DFT results

Crystal & System & Theory & Remark & Lower limit of the common logarithm of the Ru(0001)-to-SiOCH uptake-rate ratio at 250 °C & Lower limit of the common logarithm of the Ru(0001)-to-SiOCH uptake-rate ratio at 350 °C & Upper limit of log10(R_Ru(0001)/R_SiOCH) for uptake at 250 °C & Upper limit of log10(R_Ru(0001)/R_SiOCH) for uptake at 350 °C \\
\hline
bare Ru(0001) versus methylated amorphous SiO$_2$ (a model of SiOCH), with 2.8 Si-CH$_3$ and 1.4 OH per nm² & initial uptake of tricarbonyl(trimethylenemethane)ruthenium after the inhibitor acetylacetone (enol) (100 Pa; a full layer wherever it stays), precursor at 10 Pa & transition-state theory on r2SCAN+rVV10 (no better than guessing on published processes) & this method missed its lab check on sticking probabilities; first steps on ideal surfaces, not a film's selectivity; one patch of a glass that a learned potential made; the limits are for a further step that takes 1 s or no time; the slab may have a lower form; this approach missed its lab check on selectivity; uptake on Ru(0001) is rough; uptake on SiOCH may be too low & 2.4 & 2.0 & 3.8 & 5.3 \\